Computed values

Q: What does HSE06 give for Sn on Ga's site next to interstitial H in wurtzite GaN [P63mc] (in its lowest form at each charge) (remark: not checked against measurements)?
A: The formation energy relative to the unstrained crystal at -1.5% hydrostatic volume strain, defect charge 0 is 178 meV, the formation energy relative to the unstrained crystal at +1.5% hydrostatic volume strain, defect charge 0 is -171 meV, the strain-induced shift in formation energy under -2% in-plane biaxial strain on (001), charge state q = 0 is 306 meV, the strain-induced shift in formation energy under +2% in-plane biaxial strain on (001), charge state q = 0 is -293 meV, the change in defect formation energy at -1% strain under uniaxial stress along [100] for charge state 0, most favorable orientation is 47 meV and the change in defect formation energy at +1% strain under uniaxial stress along [100] for charge state 0, most favorable orientation is -59 meV.

Task: estimate the HSE06 result for sodium substituting for copper paired with hydrogen in an interstitial position in cuprite dicopper oxide (in its lowest form at each charge) (remark: the supercell may bias an open shell's anisotropy; not checked against measurements).
Answer: formation energy relative to the unstrained crystal at -1.5% hydrostatic volume strain, defect charge 0 103 meV, formation energy relative to the unstrained crystal at +1.5% hydrostatic volume strain, defect charge 0 -105 meV, E_f(ε) − E_f(0) for charge state q = 0, biaxial strain ε = -2% in the (001) plane, most favorable orientation -15 meV, E_f(ε) − E_f(0) for charge state q = 0, biaxial strain ε = +2% in the (001) plane, most favorable orientation -77 meV, change in defect formation energy at -1% strain under uniaxial stress along [110] for charge state 0, most favorable orientation -17 meV and change in defect formation energy at +1% strain under uniaxial stress along [110] for charge state 0, most favorable orientation -22 meV